Calculated properties

Calculations on a neutral Sb-on-Ag antisite in RbK3Ag2Sb2 [Pm] (32-atom cell) with vdW-DF yield a calculated HOMO-LUMO gap of 0.000 eV.